First-principles data

crystal	space group	case	theory	remark	result
Zr₃Ti₃Sn₂Si	P6̄2m	Mn dopant on a Zr site (MnZr), 1 in 9	HSE06 hybrid DFT	-	density of states within about 0.4 eV of the Fermi level 0.328 states/eV per atom; spin polarisation near the Fermi level 1.76 %; net spin moment of the cell 3.628 μB; largest spin moment on one atom 4.339 μB
Al2GaB3N6	P31m	neutral B vacancy, 36-atom cell, from the pure elements	DFT (PBEsol)	doubtful	formation energy 6.5 eV
Zn3Al2Zr3N8	Cm	C substituting for N (site 5 of 6), 1 in 16	r2SCAN+rVV10	-	net spin moment of the cell 1 μB; largest spin moment on one atom 0.416 μB
AgCd₂GaS₂Se₂	Cm	Cl dopant on a Se site (ClSe) (next to 3 Cd and 1 Ga), 1 in 8	r2SCAN meta-GGA	-	lattice constant a 14.94 Å; lattice constant b 4.162 Å; lattice constant c 7.179 Å; mean distance from the doped site to its 4 nearest neighbours 2.790 Å; change in volume per atom 0.605 %
Ca₂Pd₃AgSb₄	C222	-	r2SCAN meta-GGA	-	lattice constant a 6.387 Å; lattice constant b 6.396 Å; lattice constant c 11.30 Å
WMoGe4	Cmmm	neutral Mo vacancy, 36-atom cell, from the pure elements	r2SCAN meta-GGA	-	formation energy 2.1 eV
CaRuCoSi₂	I4̄m2	-	MS-B86bl	-	calculated band gap 0.0 eV
Nb₂WSi₂	P4/mbm	-	HSE06 hybrid DFT	-	formation energy -0.6 eV per atom
GeSi13C2	Cm	neutral O interstitial, 32-atom cell, from the pure elements	SCAN+rVV10	doubtful: it includes the strain energy of another functional's geometry	formation energy -3.4 eV
YbGa	Pm-3m	(110) surface, 5.0 Å film	r2SCAN meta-GGA	doubtful: two programs disagree under PBEsol	density of states within about 0.2 eV of the Fermi level 0.694 states/eV per atom
CaPb₂O₂Cl₂	C2/m	freestanding sheet, 1 layer	rVV10	-	hole mass (harmonic mean over directions) 4.501 m_e
Pt2TeSe	P-6m2	-	RPA@r2SCAN	-	energy of mixing from PtTe and PtSe in the P63/mmc structure -2.664 meV/atom
RbBS₃	P2₁/c	(001) surface plane, 5.6 Å film	HSE06 hybrid DFT	-	calculated band gap 3.3 eV
zinc germanium nitride	I4̄2d	neutral O interstitial defect (Oᵢ), 32-atom cell, from the pure elements	DFT (PBEsol)	-	formation energy 1.8 eV
Y₂CuAl₃	Cm	(010) surface plane, 4.4 Å film	DFT (PBEsol)	doubtful	density of states within about 0.2 eV of the Fermi level 0.847 states/eV per atom
Mg2SeTe	P4/mmm	(110) surface, 11.4 Å film	HSEsol	-	calculated band gap 1.8 eV
MgZn₂F₆	P3̄1m	(101̄0) surface plane, 13.3 Å film	r2SCAN+D4	-	calculated band gap 5.1 eV
Sn₅Te₆	C2/m	Se dopant on a Te site (SeTe) (site 1 of 3), 1 in 18	rVV10	-	density of states within about 0.4 eV of the Fermi level 0.522 states/eV per atom
MgCdSc3Ag	I4/mmm	-	r2SCAN meta-GGA	-	transverse speed of sound in a polycrystal 2.806 km/s; elastic Debye temperature 334.2 K
Na₄La₂TcReN₈	C2	-	r2SCAN meta-GGA	-	onset of strong absorption (10 per μm) 2.354 eV; reflectance at 589 nm 25.72 %; refractive index at 589 nm 3.050; extinction coefficient at 589 nm 0.146; refractive index at 193 nm 2.098; extinction coefficient at 193 nm 1.309
ZrWCoSi₂	I4̄m2	-	HSE06 hybrid DFT	-	calculated band gap 0.0 eV
Ti₂Ge	P31m	Al dopant on a Ge site (AlGe) (site 1 of 2), 1 in 9	DFT (PBEsol)	-	density of states within about 0.4 eV of the Fermi level 0.777 states/eV per atom
ScIrGa	Pnma	(100) surface, 12.6 Å film	optB86b-vdW	-	density of states within about 0.2 eV of the Fermi level 0.648 states/eV per atom
Rb2OsF6	Fm-3m	-	r2SCAN meta-GGA	-	magnetic moment 0.2 μB per atom